RPBE//rev-vdW-DF2 gives the reaction Co(acac)2* + H* → Co(acac)* + Hacac* on Co/Si-terminated CoSi2(110) (Hacac: acetylacetone (enol), acac: acetylacetonate) (remark: a lower path, on which other bonds change too, may exist; only an estimate, as no saddle converged) a barrier height from the separately adsorbed reactants of 1.92 eV.
rev-vdW-DF2//r2SCAN+rVV10 gives hydroxylated monoclinic HfO2(001) (7.6 bridging OH per nm²) with adsorbed C2H4 (intact molecule, surface coverage 0.95 nm^-2) (remark: not checked against measurements) an adsorbate binding energy Eb (more negative = stronger binding) of -0.32 eV.
r2SCAN+rVV10 gives an adsorbed In monomer on the p(2×2) buckled-dimer phase of clean Ge(100) (unreacted adsorbed state) (remark: this method missed its lab check) a binding energy relative to the free atom (positive = bound) of 2.53 eV.
r2SCAN predicts that an unsupported (001) film with a thickness of 0.57 nm, made of tantalum monophosphide [#109] (4 atomic planes, different top and bottom terminations (top: Ta), ordered array of 9 N adatoms per nm² on the upper surface) (remark: not checked against measurements; for the clean film: magnetic here, unlike the bulk, perhaps spuriously) has a [E(slab + n N) − E(slab) − (n/2) E(N2)]/n without ZPE of -1.14 eV.
RPBE on rescaled rev-vdW-DF2 geometries predicts that C-doped Ti(0001) (one substitutional C in the topmost layer) (relaxed C position: off-site) (remark: the same calculation in rev-vdW-DF2 missed its lab check on pure metals; magnetic, but relaxed without spin; reference state: metastable, as a structure with a displaced host atom lies over 1 eV lower) has an energy change on moving the impurity to this site from an equivalent site 4.5 Å below the surface of -1.46 eV.
HSE06 predicts that an iridium-on-silicon substitution in α-quartz silicon dioxide [#154] (charge -1, spin 1, about C2 symmetry, nucleus: O with 2 Si at 1.60 to 1.62 Å, 4.34 Å from the atom with the most spin, mean of 2 alike) has an isotropic ¹⁷O hyperfine constant A_iso of -1.21 MHz, an A_dip(¹⁷O) (A∥ = A_iso + 2A_dip) of -0.38 MHz, a ¹⁷O CQ of -4.96 MHz, an electric field gradient asymmetry parameter of 0.38, a Voronoi spin population of the atom of 0.004 electrons and an atomic p spin population ρp (PAW sphere) of 0.003 electrons.
RPBE//rev-vdW-DF2 predicts that Si2Cl6* dissociation to SiCl2SiCl3* + Cl* over Si-precovered, Si-terminated NbSi2(10-12) (13.7 adatoms/nm²) (slab cell with a surface area of 1.53 nm²) (remark: the layer has a lower arrangement that the search missed) has a transition-state level on the energy profile, with the gas-phase reactant as zero of 0.93 eV.
rev-vdW-DF2 predicts that the step HCOOH* → HCOO* + H* on p-cymene-precovered Ru(0001) (0.6 p-cymene/nm²) (1.59 nm² cell, cymene: p-cymene) has a r(O···H) of the scissile bond in the transition structure of 1.40 Å, a magnitude of the imaginary frequency at the transition state in the rigid-slab approximation of 967 cm-1, a transition-state net Bader charge of the adsorbate of -0.44 e and a zero-point vibrational energy correction to the forward reaction barrier of -0.19 eV.
rev-vdW-DF2//r2SCAN+rVV10 predicts that the etch reaction MgCl2(s) + 2 H2O(g) → Mg(OH)2(g) + 2 HCl(g) of MgCl2(s) [R-3m] (remark: only r2SCAN+rVV10 has a lab check's verdict) has an overall energy of reaction per atom etched of 4.05 eV.
r2SCAN+rVV10 predicts that a wurtzite Al0.75Y0.25N(0001) film sandwiched between two Mo(110) electrodes under short-circuit boundary conditions (d = 8 cation planes, chain-ordered alloy (zigzag chains of the minority cation), bcc Mo with in-plane lattice fixed to the film's, single domain) (remark: not checked against measurements) has an electrode ε2 (lower principal value, matched to film, tensile +) of -5.1 % and an algebraically larger principal strain of the electrode made commensurate with the film (compression negative) of 2.3 %.
r2SCAN gives an In atom (bonded to 5 O at 2.07 to 2.20 Å) in amorphous In-Zn oxide (In:Zn = 1:1) (defect-free, quenched sample 5) (remark: such values missed their lab check, which had only other elements; a learned potential made the glass) a ¹¹⁵In NQCC (C_Q) of -81 MHz and a quadrupolar asymmetry parameter ηQ of 0.10.
optB86b-vdW on r2SCAN geometries predicts that Be impurity in niobium(IV) carbide [#225] (chemical potentials bounded by the elemental phases or spontaneous vacancy formation, competing compounds not considered) (remark: not checked against measurements; this route is in doubt) has an equilibrium Ea for interstitial diffusion from the ground-state site, Nb-rich of 3.50 eV and an equilibrium Ea for interstitial diffusion from the ground-state site, C-rich of 3.37 eV.
r2SCAN on HSE06 geometries gives antisite boron on the nitrogen sublattice in c-boron nitride (charge +1, spin 1/2, about Cs symmetry, nucleus: B with 4 N at 1.55 to 1.57 Å, 4.0 Å from the atom with the most spin, mean of 2 alike) (remark: the ground state is unsure) an e²qQ/h for ¹¹B of 0.31 MHz and a Voronoi spin population of the atom of 0.012 electrons.
r2SCAN with a full core hole gives an O atom (neighbours Ga at 1.85 Å (which has 5 O), Ga at 1.87 Å (5 O), In at 2.11 Å (6 O)) in amorphous In-Ga-Zn oxide (In:Ga:Zn = 1:2:1) (defect-free, quenched sample 7, 1 eV broadening, energy scale calibrated to ZnO's measured peak) (remark: not checked against measurements; a learned potential made the glass) an O K-edge XANES peak height (absolute cross section, peak 1 of 3) of 0.98 Mb, a X-ray absorption cross-section σ at the 2nd of 3 O K-edge peaks of 0.95 Mb and an oxygen K-edge X-ray absorption cross section at peak 3 of 3 of 0.70 Mb.
HISS gives O-deficient site (V_O) with 2 H added, close to the a-ZrO2/a-SiO2 interface (d_int = 0.3 Å (in a-ZrO2, from interface #1)) (remark: one site in one model; the passivant doesn't stay bonded at the defect; a nearby site is lower; a lower state of another sort isn't counted; an unsure charge correction; the same calculation in HSE06 missed its lab check) a thermodynamic charge-state transition energy (+4/+2) measured from the valence band top of amorphous ZrO2 of 3.16 eV.
r2SCAN on HSE06 geometries predicts that the nitrogen-sulfur pair (N_O–S_O) in beta-gallia (q = 0, S = 1/2, 3-fold and 3-fold coordinated O sites with mean Ga–O distances of 1.91 and 1.87 Å, approximate C1 symmetry) (remark: this charge is never the stable one) has a total gallium spin population of -0.02 electrons, a total nitrogen spin population of 0.85 electrons, a total oxygen spin population of 0.14 electrons and a total sulfur spin population of 0.03 electrons.
LAK on r2SCAN geometries predicts that MgZnO2 (Pmc21) with Al on 6.25% of the Zn sites (1.3×10²¹ cm⁻³) (ordered alloy, periodic array of neutral dopants, at the undoped r2SCAN lattice, no spin-orbit coupling) (remark: not checked against measurements) has a free-electron density normalized to the dopant density (n/N_dop) of 1.
r2SCAN gives a single Ca impurity atom in a borosilicate glass of composition four B to 15 Si (charge state q = +2, electron chemical potential at midgap, average over the cells' most stable sites) (remark: not checked against measurements; the glass is a bond-switching model) an E_sol (ref. bulk Ca) of -1.62 eV and a solution energy relative to a free Ca atom of -3.72 eV.
ωB97M-V/C-PCM//B3LYP-D4 predicts that the In(OH)2(H2O)-PH2 + H2O2 reaction in water (In–P bond oxidation, cluster model of InP) (explicit solvation by 6 extra waters, 1 molar etchant, oxidation in more than one elementary step) (remark: this method missed its lab check; the change with temperature is unreliable; probably too high, as this functional overestimates saddles with a long O-O bond; the metal has fewer neighbors than in many solids, so may react far more easily than its film; the metal may hold too few waters; ωB97M-V's barriers on metals are below measured ones) has a decadic logarithm of the Eyring–Polanyi rate per bond in s⁻¹ at 80 °C with etchant at 1 mol dm⁻³ of -6.2.
rev-vdW-DF2//r2SCAN+rVV10 gives Zr(NMe2)4 adsorbed on Si0.5Ge0.5(100)-(2×1), with one Cl on each dimer atom (coverage 0.82 per nm², intact) (remark: not checked against measurements; the gap nearly closes, so it's sensitive to the cell and method; one random arrangement of the alloy; at best metastable, as a reacted form is lower in r2SCAN+rVV10) an adsorbate binding energy Eb (more negative = stronger binding) of -0.57 eV.
binary-encounter-Bethe (BEB) theory on G0W0 levels//ωB97X-D3(BJ) gives gaseous SeCl(NHtBu) (name: (tert-butylamido)chloroselenium) (remark: this method missed its lab check) a peak total electron-impact ionisation cross-section of 21.9 Å².
ωB97X-D3(BJ) gives the transition state for protolytic elimination of HI from TaI5 + (CH3)3CNH2 to form Ta((CH3)3CNH)I4 in the gas phase (on the S = 0 spin surface) a r(H–I) for the bond being formed of 1.71 Å and a forming-bond H-I Mayer BO of 0.73.
r2SCAN predicts that a Zn atom (bonded to 4 O; to 3 O without the defect; 2.97 Å from the defect) at interstitial H (charge -1; as H on metal; nearest metals Ga at 1.6 Å, Ga at 2.7 Å, Zn at 3.0 Å, Zn at 3.0 Å and Ga at 3.1 Å) in amorphous gallium-zinc oxide (2:1 Ga:Zn) (remark: such values missed their lab check; a learned potential made the glass; usually not the lowest form at this charge) has a C_Q(⁶⁷Zn) of -7.2 MHz and a quadrupolar asymmetry parameter ηQ of 0.45.
HSE06 on r2SCAN geometries gives an O atom (bonded to 4 In; 2.77 Å from the defect) at interstitial H (charge -1; as H on metal; nearest metals In at 1.7 Å, In at 2.2 Å, In at 2.6 Å, In at 2.8 Å and In at 2.9 Å) in amorphous In2O3 (remark: such values missed their lab check; a learned potential made the glass; usually not the lowest form at this charge) a C_Q(¹⁷O) of -1.88 MHz.
binary-encounter-Bethe (BEB) theory on Hartree-Fock orbitals with an ωB97M-V threshold gives gaseous BiBr (name: bismuth monobromide) (remark: this method missed its lab check) a peak total electron-impact ionisation cross-section of 9.58 Å².
r2SCAN gives an ordered substitutional alloy with Be occupying 1/8 of the In sites in indium(III) phosphide [#216] (In7BeP8 (F-43m), uncharged cell, pure shear stress on (111) along [11-2], other stresses zero) a relative volume change at 39.4% shear strain of -4.9 %.
r2SCAN+rVV10 with HSE06 band edges + a polaron self-interaction correction predicts that a bismuth-on-zinc substitution in ZnMgSe2 [#115] (atomically ordered alloy) (remark: such peaks were too low in GaN) has a PL band maximum ħω_max for radiative capture of a VBM hole in charge state 0 of 1.14 eV.
harmonic transition-state theory on rev-vdW-DF2 predicts that the reaction Mo((CH3)3CN)2(N(CH3)2)2* → Mo((CH3)3CN)2(N(CH3)2)* + N(CH3)2* on Mo(321) precovered with 1.8 (CH3)3CN per nm² (slab cell with a surface area of 1.67 nm²) (remark: this method missed its lab check on clean surfaces' barriers; it may split as it lands; may be too fast, as any rise to the separated fragments isn't counted) has a log10(kf/s⁻¹) at 200 °C of 8.7, a log10(kf/s⁻¹) at 300 °C of 9.2 and a log10(kf/s⁻¹) at 400 °C of 9.6.
ωB97M-V/C-PCM//B3LYP-D4 predicts that Si–O bond cleavage in Si(OH)2F-OSiH3 (a cluster model of SiO2) by H3PO4 in aqueous solution (1 M etchant, 6 more waters treated explicitly, associative channel) (remark: this method missed its lab check) has a Gibbs free energy barrier at 25 °C (largest rise from the reactants or any preceding minimum) of 71.7 kJ mol⁻¹ and a decadic logarithm of the Eyring–Polanyi rate per bond in s⁻¹ at 25 °C with etchant at 1 mol dm⁻³ of 0.2.
PBEsol at r2SCAN's lattice gives B on C's site next to B on Si's site in 3C-SiC [F-43m] (3C polytype, charge -1, C3v symmetry, local vibrational mode: the highest of 2, mostly of atoms other than the defect's B and B, in a phonon gap) (remark: its lab check passed, but had no case like this) a harmonic vibrational frequency of 715 cm-1.
PBEsol ΔSCF on HSE06 geometries gives a Si atom (bonded to 3 O at 1.61 to 1.65 Å and 1 Si at 2.38 Å; 1.3 Å from the defect's centre; 1.7 Å into the amorphous SiO2 from the SiO2/HfO2 interface nearest the channel's upper face) at an O vacancy (charge 0; 1.6 Å into the amorphous SiO2 from the SiO2/HfO2 interface nearest the channel's upper face) in a stack of HfO2/SiO2 on Si(001) (remark: atoms' shifts narrowly missed their lab check; one small model of the interface; a final state kept from drawing electrons into an empty level; the frozen core made Si's shifts 12% too large in test molecules; includes this model's interface dipole) a silicon 2p core-electron binding energy relative to its average inside the Si with the defect absent of 2.74 eV, an initial-state part of ΔEB(Si 2p) w.r.t. the mean EB of interior sites in the Si with the defect absent of 1.10 eV and a final-state relaxation part of the Si 2p chemical shift vs. the average line inside defect-free silicon of 1.64 eV.
rev-vdW-DF2 gives the elementary step SiH3N(CH3)2* → N(CH3)2* + SiH3* on NiSi(111) (Ni/Si termination) precovered with 1.9 Cp per nm² (slab cell with a surface area of 1.54 nm²) (remark: this method missed its lab check on clean surfaces' barriers; an adsorbed state may be short-lived; a lower path, on which other bonds change too, may exist) an activation barrier relative to the adsorbed reactant of 0.39 eV.